Computed values

Crystal & System & Functional & Remark & Mean polar displacement of Hf along a [Å] & Mean polar displacement of Hf along b [Å] & Mean polar displacement of Hf along c [Å] & Ionic polarization from formal charges [μC/cm²] \\
\hline
La/Na-substituted SrHfO3 in the perovskite structure (1 Sr-site La and 1 Sr-site Na per 8 f.u.) & lowest arrangement found, stress-free, space group Pm, pseudocubic axes a ≤ b ≤ c & r2SCAN+rVV10 & not checked against measurements; includes local shifts around the defects & 0.000 & 0.018 & 0.008 & 4.5 \\